At the HSE06 on r2SCAN+rVV10 geometries level, a free-standing (-111) film of 2 cation layers cut from monoclinic (P21/c) Hf0.5Zr0.5O2 (Hf and Zr in alternate planes, with 4 × (O replaced by 2 F) on each face per 44 Å² cell) (remark: not checked against measurements; it may have no barrier to the lower form; only metastable) shows a surface energy (mean of both faces, relative to the crystal and free HF and H2O at 0 K) of -0.83 J/m², an energy relative to the bulk monoclinic (P21/c) phase and free HF and H2O at 0 K of -568.5 meV per cation, an energy change from the bare film (per O replaced by 2 F, taking up HF and giving off H2O, negative if favorable) of -1.290 eV, a magnitude of the difference between its faces' vacuum levels of 0.58 eV and a change in ionisation energy from the bare film (from the bulk band edge, mean of both faces) of 3.11 eV.
According to LDA on r2SCAN+rVV10 geometries, a free-standing ZrO2 slab (parent phase: monoclinic P21/c, orientation: (001), cation layers: 4) (adsorbate density 2 H2O/27 Å² on each face) (remark: the same calculation in r2SCAN+rVV10 missed its lab check) has a surface energy (mean of both faces, relative to the crystal and free H2O at 0 K) of -0.38 J/m² and an energy change from the bare film (per H2O taken up, negative if favorable) of -1.838 eV.
According to r2SCAN on r2SCAN+rVV10 geometries, a vacuum-separated HfO2 (110) slab containing 4 cation planes and constructed from the nonpolar orthorhombic structure (space group Pbcn) (orientation given for a 4.9 × 5.7 × 5.2 Å bulk cell, each surface carrying 3 adsorbed H2O per 39 Å²) (remark: the same calculation in r2SCAN+rVV10 missed its lab check) has a surface energy (mean of both faces, relative to the crystal and free H2O at 0 K) of -0.30 J/m² and an energy change from the bare film (per H2O taken up, negative if favorable) of -1.562 eV.